{"formula": "copper iron selenide CuFeSe2", "sg": "No. 115", "case": "keeping the MnFeSe2 lattice", "xc": "LDA+SOC", "magnetic moment per atom [μB per atom]": 0.64}
{"formula": "Fe2CoIr6", "sg": "P-31m", "xc": "DFT (PBEsol)", "magnetic moment per atom [μB per atom]": 0.71}
{"formula": "full-Heusler ScCo2Sn", "xc": "HSE06 hybrid DFT", "magnetic moment per atom [μB per atom]": 0.75, "expt.": "saturation moment per atom = 0.255 μB (at 4.2 or 5 K)"}
{"formula": "Fe-Ga compound Fe8Ga", "sg": "No. 139", "xc": "PBEsol+SOC", "magnetic moment per atom [μB per atom]": 2.06}
{"formula": "Hf-Ti-Al compound Hf2TiAl", "sg": "No. 225", "xc": "PBEsol+SOC", "magnetic moment per atom [μB per atom]": 0.38}
{"formula": "Fe-Co compound Fe2Co", "sg": "No. 139", "case": "at p = 12 GPa", "xc": "OFR2", "magnetic moment per atom [μB per atom]": 2.33}
{"formula": "Mg-Cu-Ni-Al compound MgCuNiAl", "sg": "No. 216", "case": "keeping the MgPtNiAl lattice", "xc": "DFT (PBEsol)", "magnetic moment per atom [μB per atom]": 0.00}
{"formula": "LaCo2SiAs", "sg": "No. 107", "xc": "r2SCAN+SOC", "magnetic moment per atom [μB per atom]": 0.34}
{"formula": "V-Mn-Ru compound VMnRu2", "sg": "No. 123", "xc": "AM05", "magnetic moment per atom [μB per atom]": 0.88}
{"formula": "Co-Al compound Co5Al3", "sg": "No. 229", "xc": "HSE06 hybrid DFT", "magnetic moment per atom [μB per atom]": 0.93}
{"formula": "Fe-Pt-Ni compound FePtNi2", "sg": "No. 22", "xc": "DFT (PBEsol)", "magnetic moment per atom [μB per atom]": 1.09}
{"formula": "rubidium vanadium chloride RbVCl3", "sg": "No. 194", "xc": "DFT (PBEsol)", "remark": "not the ground state", "magnetic moment per atom [μB per atom]": 0.45}
{"formula": "Fr2MoOI5", "sg": "No. 107", "xc": "HLE17", "remark": "not the ground state", "magnetic moment per atom [μB per atom]": 0.11}
{"formula": "Sr2IrRuFe2Ge4", "sg": "No. 21", "xc": "DFT-LDA", "magnetic moment per atom [μB per atom]": 0.16}
{"formula": "Ti-Cr-Ir compound TiCrIr6", "sg": "No. 123", "xc": "rMS-RPBEl", "magnetic moment per atom [μB per atom]": 0.13}
{"formula": "Mn-Pt compound MnPt4", "sg": "No. 87", "xc": "r2SCAN+SOC", "remark": "not the ground state", "magnetic moment per atom [μB per atom]": 1.01}